Computed values

## α-Al2O3 (R-3c), C-Y pair (C_{O}–Y_{Al}), charge +3, spin 1/2, about C1 symmetry, nucleus: O with 1 C at 1.41 Å, 2 Al at 1.91 to 2.11 Å and 1 Y at 2.39 Å, 1.41 Å from the atom with the most spin
HSE06 results
principal ¹⁷O hyperfine value (smallest in size): 4.28 MHz
principal ¹⁷O hyperfine value (middle in size): 5.69 MHz
principal ¹⁷O hyperfine value (largest in size): -33.5 MHz
core-polarization part of the isotropic ¹⁷O hyperfine coupling: 8.63 MHz